DFT results

Compound  Symmetry  Case  Theory  Remark  Result
monoclinic AuGeAs2  C2/m  (100) biaxial strain, ε = +3%  HSE06  -  density of states within about 0.2 eV of the Fermi energy 0.247 states/eV per atom; average vF 10.23 10⁵ m/s; strain energy Es 16.41 meV/atom; ⟨σ∥⟩ (tension positive) 4.073 GPa
trigonal Hf3C2O  P-3m1  -  HSE12s+SOC  -  volume per atom 12.3 Å3/atom
cubic CoFeCrGe  F-43m  -  PET-OMat-S (machine-learned potential)  -  frequency of the lowest Γ-point optical mode (negative values denote imaginary frequencies) 176.8 cm^-1
Cs3TaO8  I-42m  -  PET-OMAD-S (machine-learned potential)  -  volume per atom 18.4 Å3/atom
tetragonal CoFe2  I4/mmm  4 GPa  r2SCAN  without LO-TO splitting  highest-frequency Γ mode without LO–TO splitting 338 cm^-1
cubic PdCuP  F-43m  -  SCAN  -  volume per atom 14.4 Å3/atom
orthorhombic Cd3NiO4  Pmmm  -  r2SCAN  doubtful: the gap is so narrow that the bands may be inverted  harmonic mean of the directional hole effective masses 0.797 m_e
monoclinic Pt2Ge2TeS  P21  20 GPa  PBEsol  -  frequency of the lowest Γ-point optical mode (negative values denote imaginary frequencies) 93.03 cm^-1